Calculated properties

formula, system, theory, remark, δM along the M–O chain axis at s = 0.07 Å [Å], δM along the M–O chain axis at s = 0.14 Å [Å], δM along the M–O chain axis at s = 0.23 Å [Å], δM along the M–O chain axis at s = 0.37 Å [Å], δM along the M–O chain axis at s = 0.46 Å [Å]
NbOI₂-structured monolayer TiOI₂, "coherent polarization switching at fixed lattice, s = path length over all atoms", r2SCAN+rVV10, not checked against measurements, 0.19, 0.16, 0.10, 0.01, 0.00